DFT results

Si dangling bond (backed by three O) with P in place of the Si near the interface of SiO2 on Si0.5Ge0.5(001) strained to Si, 3.2 Å into the amorphous SiO2 from interface 2 by r²SCAN (remark: one site in one model; not checked against measurements) → passivation reaction energy (negative if exothermic) exchanging atoms with black P and Si (Fermi level at mid-gap of Si0.5Ge0.5) 1.07 eV